First-principles data

When the initial uptake of bis(ethylcyclopentadienyl)ruthenium after the inhibitor aniline (100 Pa; a full layer wherever it stays) on wurtzite CoO(0001) with 5.7 bridging OH per nm² (a model of cobalt's native oxide) versus methylated amorphous SiO2 (a model of SiOCH), with 2.8 Si-CH3 and 1.4 OH per nm² (precursor at 10 Pa) is calculated with transition-state theory on r²SCAN+rVV10 (no better than guessing on published processes) (remark: this method missed its lab check on sticking probabilities; first steps on ideal surfaces, not a film's selectivity; one patch of a glass that a learned potential made; the limits are for a further step that takes 1 s or no time; the slab may have a lower form; this approach missed its lab check on selectivity; uptake on SiOCH is rough; uptake on oxidised Co is rough), the lower limit of log10 of the uptake rate on oxidised Co over that on SiOCH (150 °C) is -6.0, the lower limit of log10 of the uptake rate on oxidised Co over that on SiOCH (250 °C) is -5.0, the upper limit of log10 of the uptake rate on oxidised Co over that on SiOCH (150 °C) is 6.9 and the upper limit of log10 of the uptake rate on oxidised Co over that on SiOCH (250 °C) is 4.8.